Q: What does HISS give for the (100) surface of Ag2SnS2Te [Cmc21] (6.1 Å film)?
A: The calculated minimum direct energy gap is 2.671 eV.

Q: What does r2SCAN give for the (11-20) CaZnAsH surface [R-3m, rhombohedral] (d_slab = 4.1 Å)?
A: The calculated minimum direct energy gap is 2.257 eV.

Q: What does HSEsol give for SnPtO4 [Cmmm]?
A: The calculated minimum direct energy gap is 1.364 eV.

Task: estimate the HSE06 result for MgCdS2 [Pna21, orthorhombic].
Answer: calculated minimum direct energy gap 3.335 eV

Q: What does WC give for the (1 0 1) Lu2MoO6 surface [I-42m, tetragonal] (d_slab = 7.7 Å)?
A: The calculated minimum direct energy gap is 3.678 eV.

Task: estimate the HSE06 result for the (11-20) surface of Y2ScAlO6 [R-3] (8.2 Å film).
Answer: calculated minimum direct energy gap 5.165 eV

Task: estimate the HSE06 result for the (1 0 0) Pb3Sn2Se2Te3 surface [C2/m, monoclinic] (d_slab = 6.4 Å).
Answer: calculated minimum direct energy gap 0.541 eV

Task: estimate the MS-PBEl result for the (0 1 0) BaCaHgBi2 surface [Cmc21, orthorhombic] (d_slab = 9.3 Å) (remark: doubtful: the gap is so narrow that the bands may be crossed or inverted).
Answer: calculated minimum direct energy gap 0.131 eV

Q: What does HSE06@PBE give for a nanosheet of BiSb3Se4Te2 [Cm, monoclinic] (2L)?
A: The calculated minimum direct energy gap is 1.079 eV.

Task: estimate the HISS result for the (11-20) Cd3ZnS4 surface [R3m, rhombohedral] (d_slab = 4.0 Å).
Answer: calculated minimum direct energy gap 3.650 eV

Q: What does HSE12s give for the (1 0 0) CaCu2GeSe4 surface [I-42m, tetragonal] (d_slab = 12.2 Å)?
A: The calculated minimum direct energy gap is 2.036 eV.

Q: What does HISS+SOC give for wurtzite-derived Mg2SbN3?
A: The calculated minimum direct energy gap is 3.562 eV.

Task: estimate the HISS result for a (010) surface slab of BeZnTe2 (thickness ≈ 8 Å, indexed as {11-20} in the underlying hexagonal cell).
Answer: calculated minimum direct energy gap 3.489 eV

Q: What does HISS give for InSb3STe5 [Cm, monoclinic]?
A: The calculated minimum direct energy gap is 0.876 eV.

Q: What does HSE06 give for the (0 1 0) alpha-lead dioxide surface (d_slab = 11.9 Å)?
A: The calculated minimum direct energy gap is 1.287 eV.

Q: What does HISS give for ScInN2 [Pmma, orthorhombic]?
A: The calculated minimum direct energy gap is 2.505 eV.